DFT results

DFT (r2SCAN) gives GaLu3O6 (space group No. 148) an E_form of -3.40 eV per atom.
r2SCAN+U predicts that Fe(SO4)F (space group C2/c) has an E_form of -1.81 eV per atom.
r2SCAN+rVV10 predicts that TiCr2Te4 (space group No. 12) has an E_form of -0.61 eV per atom.
r2SCANh gives strontium azide (space group No. 70) an E_form of -0.20 eV per atom. As measured, it has a formation enthalpy of 8.8 kJ/mol (298 K).
r2SCAN+U gives CoCa4O6 (space group No. 167) an E_form of -2.68 eV per atom.
r2SCAN+rVV10 gives GaMg2CuS4 (space group No. 31) an E_form of -1.16 eV per atom.
DFT (r2SCAN) gives Cu2Pr2Ge3 (space group No. 63) an E_form of -0.67 eV per atom.
r2SCAN+rVV10 gives Cu3SbTe4 (space group No. 121) an E_form of -0.06 eV per atom.
r2SCANh predicts that BaErAgS3 (space group C2/m) has an E_form of -1.94 eV per atom.
DFT (r2SCAN) gives PdPbF6 (space group No. 148) an E_form of -1.92 eV per atom.
DFT (r2SCAN) predicts that PbGeB2O6 (space group No. 148) has an E_form of -2.11 eV per atom.
r2SCAN+rVV10 gives Pt3Ba8P (space group No. 166) an E_form of -0.72 eV per atom.
hybrid DFT (HSE06) predicts that TaZn2N3 (space group No. 157) has an E_form of -0.49 eV per atom.
hybrid DFT (HSE06) predicts that La2GeH2 (space group No. 139) has an E_form of -0.79 eV per atom.
DFT (r2SCAN) predicts that Y2CO (space group No. 166) has an E_form of -1.95 eV per atom.
r2SCAN+rVV10 predicts that AuPt (space group No. 166) has an E_form of 0.02 eV per atom.
DFT (r2SCAN) predicts that HfNb3C4 (space group Pm-3m) has an E_form of -0.75 eV per atom.
DFT (r2SCAN) gives ZnTi3N2 (space group P63/mmc) an E_form of -1.41 eV per atom.
r2SCAN+U gives tetragonal strontium nickel tungstate an E_form of -2.63 eV per atom.
DFT (r2SCAN) predicts that MnPd4 (space group I4/m) has an E_form of -0.29 eV per atom.
DFT (r2SCAN) gives RuLaSi2 (space group No. 11) an E_form of -0.88 eV per atom.
DFT (r2SCAN) predicts that V5Cs2O13 (space group No. 107) has an E_form of -2.57 eV per atom.
r2SCAN+rVV10 gives PbHo5Te4 (space group I4/m) an E_form of -1.40 eV per atom.
hybrid DFT (HSE06) predicts that Ruddlesden-Popper Ba2SnO4 (space group I4/mmm) has an E_form of -2.40 eV per atom.